Computed values

(001) TaYbSr2O6 surface (P21/c, #14), top layer O, then 2 Sr, from the bulk band edges by r2SCAN => electron affinity 2.73 eV
ZrFeP (Pnma), (101) surface, ending in ZrP over Zr by r2SCAN => moment within spheres of topmost atoms (Fe) 2.45 μB